{"formula": "lanthanum iridium germanide (LaIrGe3)", "sg": "I4mm, tetragonal", "xc": "DFT-PBEsol", "mean atomic volume [Å3/atom]": 19.6}
{"formula": "TaNbS4", "sg": "P-3m1", "case": "+2.4% uniaxial strain along [1-100], other dimensions held", "xc": "PBE+D3(BJ)", "average nearest-neighbour interatomic distance [Å]": 2.471, "shortest Nb–neighbor distance in the first coordination shell [Å]": 2.471, "longest Nb–neighbour distance in the first coordination sphere [Å]": 2.482}
{"formula": "Pb2OF2", "sg": "C2/m, monoclinic", "xc": "r2SCAN+rVV10", "average distance from the Pb site to the atoms in its nearest-neighbour shell [Å]": 2.307}
{"formula": "α-SnO", "sg": "P4/nmm", "case": "-2.25% biaxial strain in the (001) plane, other dimensions held", "xc": "rev-vdW-DF2", "calculated bandgap [eV]": 0.00, "lab value": "unstrained SnO (P4/nmm): band gap = 0.7 eV (indirect, approximate)"}
{"formula": "Pt2GeSi", "sg": "Pmc21", "xc": "PET-MAD-S 1.6 (machine-learned potential)", "mean atomic volume [Å3/atom]": 15.8}
{"formula": "θ-TaN", "sg": "P-6m2, hexagonal", "case": "+0.5% biaxial strain parallel to (0001)", "xc": "DFT-PBEsol", "calculated bandgap [eV]": 0.00, "lab value": "unstrained TaN (ε, hexagonal B35): band gap = 0 eV (a metal, no gap)"}
{"formula": "Mg5S2Se2Te", "sg": "Imm2, orthorhombic", "xc": "DFT-PBEsol", "mean atomic volume [Å3/atom]": 25.8}
{"formula": "magnesium zinc selenide (Mg3ZnSe4)", "sg": "P-43m, cubic", "case": "cell parameters taken from ZnCd3Se4", "xc": "PET-OMat-S (machine-learned potential)", "polycrystalline longitudinal sound velocity [km s⁻¹]": 4.187, "isotropic aggregate VS [km s⁻¹]": 2.379, "Debye temperature (elastic) [K]": 258.6}
{"formula": "Pb4Zr2Sb2O13", "sg": "Imm2", "case": "-3.6% uniaxial strain along [100], other dimensions held", "xc": "DFT (r2SCAN)", "remark": "doubtful", "orientationally averaged effective hole mass (harmonic average) [m0]": 0.935}
{"formula": "hafnium zirconium oxide (HfZrO4)", "sg": "Cmmm, orthorhombic", "case": "external pressure of 4 GPa", "xc": "DFT-PBE", "calculated lowest direct bandgap [eV]": 3.774}
{"formula": "manganese ruthenium arsenide (MnRuAs)", "sg": "P-62m, hexagonal", "case": "+1.5% biaxial strain parallel to (0001)", "xc": "SevenNet-l3i5 (machine-learned potential)", "E_strain [meV per atom]": 3.857, "average in-plane stress (tensile positive) [GPa]": 2.770}
{"formula": "Zn4Hg2SeSTe4", "sg": "C2, monoclinic", "xc": "Stillinger-Weber (force field)", "mean atomic volume [Å3/atom]": 27.6}
{"formula": "CoRhAl2 intermetallic", "sg": "P4/mmm, tetragonal", "case": "cell parameters taken from CoNiAl2", "xc": "DFT-PBE", "average nearest-neighbour interatomic distance [Å]": 2.473, "⟨dNN⟩ (Rh site, 8-fold coordination) [Å]": 2.541}
{"formula": "HfSi3O8", "sg": "P3, trigonal", "case": "cell parameters taken from GeSi3O8", "xc": "HSE06@PBE", "calculated lowest direct bandgap [eV]": 6.976}
{"formula": "Al3InP4", "sg": "P-43m", "case": "P-42m order", "xc": "DFT-PBE", "mean atomic volume [Å3/atom]": 22.1}
{"formula": "Al3PAsSb", "sg": "Cm", "case": "on the lattice of Ga3PAsSb", "xc": "DFT-PBEsol", "remark": "without LO-TO splitting", "highest-frequency Γ mode without LO–TO splitting [cm-1]": 421}